DFT results

Within MACE-MPA-0 (machine-learned potential), Ta11Cr (space group Cmmm) is found to have an enthalpy of formation of 0.03 eV atom⁻¹. Ge4RuP4 (space group P1) was studied in MS2 (remark: doubtful: it includes the strain energy of another functional's geometry), where its enthalpy of formation equals -0.24 eV atom⁻¹. Within MACE-MPA-0+D3(BJ) (machine-learned potential), SbAs3Se2Te4 (space group Pm) is found to have an enthalpy of formation of -0.09 eV atom⁻¹. TaNb3As2P2 (space group Cm) was studied in DFT (LDA) (remark: doubtful: it includes the strain energy of another functional's geometry), where its enthalpy of formation equals -0.88 eV atom⁻¹. AgBiTe2 (space group R-3m) (P-3m1 symmetry prior to optimization) was studied in vdW-DF-cx, where its enthalpy of formation equals -0.11 eV atom⁻¹. Within DFT-r2SCAN, MgFePdPt (space group Pmma) (Pmma-ordered, unlike-pair fraction 75%) is found to have an enthalpy of formation of -0.49 eV atom⁻¹. Within DFT-PBEsol, Ti2InGa (space group P4/mmm) is found to have an enthalpy of formation of -0.38 eV atom⁻¹. Within vdW-DF-cx, TiPt8 (space group I4/mmm) (remark: doubtful: it includes the strain energy of another functional's geometry) is found to have an enthalpy of formation of -0.47 eV atom⁻¹.